Calculated properties

MACE-MPA-0 (machine-learned potential) run on ordered Ge0.5Si2.5N4 (space group I-4), neutral vacancy on the N sublattice (VN) (next to 1 Ge and 2 Si), 28-atom cell, from the pure elements finished: formation energy E_f = 3.29 eV
revPBE+D3(BJ) run on AuAg9In2 (space group P4/mmm), neutral Ag vacancy (site 1 of 4), 24-atom cell, from the pure elements (remark: doubtful: it includes the strain energy of another functional's geometry) finished: formation energy E_f = 1.33 eV
rVV10 run on ScGe2SbTe5 (space group P3m1), neutral Sb antisite on the Ge site (SbGe) (site 2 of 2), 36-atom cell, from the pure elements finished: formation energy E_f = 0.80 eV
r²SCAN run on Ag2AlGaSe4 (space group I-4), neutral vacancy on the Se sublattice (VSe), 40-atom cell, from the pure elements finished: formation energy E_f = 3.05 eV
r²SCAN run on Hf3Si3P8 (space group C2), neutral Hf antisite on the Si site (HfSi) (6-fold site), 28-atom cell, from the pure elements finished: formation energy E_f = -2.69 eV
PET-OMat-S (machine-learned potential) run on InAlCTe (space group R3m), neutral vacancy on the Te sublattice (VTe), 28-atom cell, from the pure elements finished: formation energy E_f = -1.08 eV
LDA run on BaPbZr2O6 (space group Amm2), neutral vacancy on the O sublattice (VO) (3-fold site), 30-atom cell, from the pure elements (remark: doubtful: it includes the strain energy of another functional's geometry) finished: formation energy E_f = 5.52 eV
PET-OMAD-S+D3(BJ) (machine-learned potential) run on Hf3SSe5 (space group Cm), neutral vacancy on the Se sublattice (VSe) (site 1 of 5), 27-atom cell, from the pure elements finished: formation energy E_f = 3.26 eV